DFT results

* RbLiSe in P4/nmm, +1.2% uniaxial strain along [100]: DFT-LDA calculated energy band gap 2.19 eV
* Ni2Pd in P-3m1, No. 164, +0.75% (0001) biaxial strain: DFT (PBEsol) lattice constant a 2.617 angstrom, c-axis lattice parameter 6.124 angstrom, density 10.23 g/cm3, mean NN distance 2.477 angstrom, shortest center-to-vertex distance in the Ni coordination polyhedron 2.413 angstrom, maximum distance from Ni to its first-shell neighbors 2.617 angstrom
* Fe3Ir in P4/mmm, No. 123, +3.6% biaxial strain parallel to (001), zero out-of-plane strain: WC (remark: doubtful) Fermi-surface average of vF 3.274 10⁵ m/s
* Al2Ga3Zr3 in Pmmm, No. 47, +0.75% (100) biaxial strain: PET-OMat-S (machine-learned potential) ΔE vs. the undeformed cell 1.242 meV per atom, average in-plane normal stress (+ tensile, − compressive) 1.376 GPa